When a nanosheet of I6Li2Se in #148 (3 ML) is calculated with MACE-MPA-0+D3(BJ) (machine-learned potential), the cleavage energy Ecl is 0.22 J m⁻².

We ran HSE06+D3 on a nanosheet of F2NbS2 in #2 (2 ML) and found that its cleavage energy Ecl is 0.23 J m⁻².

We ran HSE06+D3 on a sheet of ZrSn2SSe5 in Cm (2 layers) and found that its cleavage energy Ecl is 0.22 J m⁻².

When a nanosheet of ITeV in #11 (2 ML) is calculated with PET-OMat-S+D3(BJ) (machine-learned potential), the cleavage energy Ecl is 0.43 J m⁻².

We ran r2SCAN+rVV10 on a nanosheet of MoReSe6Ta in #8 (3 ML) and found that its cleavage energy Ecl is 0.39 J m⁻².

When a nanosheet of hafnium disulphide in #166 (3 ML) is calculated with r2SCAN+rVV10, the cleavage energy Ecl is 0.28 J m⁻².

We ran HSE06+D3 on a sheet of H4NI in P4/nmm (2 layers) and found that its cleavage energy Ecl is 0.28 J m⁻².

When a nanosheet of tellurium disulfide in #5 (1L nanosheet) is calculated with r2SCAN+D3(BJ), the cleavage energy Ecl is 0.28 J m⁻².

When a sheet of Hf2Pt2S3Se5 in Cm (2 layers) is calculated with rVV10, the cleavage energy Ecl is 0.46 J m⁻².

When a nanosheet of CaO6S2 in #146 (1L nanosheet) is calculated with r2SCAN+D3(BJ), the cleavage energy Ecl is 0.14 J m⁻².

When a nanosheet of S8TiZr3 in #166 (3 ML) is calculated with r2SCAN+D3(BJ), the cleavage energy Ecl is 0.35 J m⁻².

We ran r2SCAN+D3(BJ) on a sheet of WMoS2Se2 in C2/m (3 layers) and found that its cleavage energy Ecl is 0.46 J m⁻².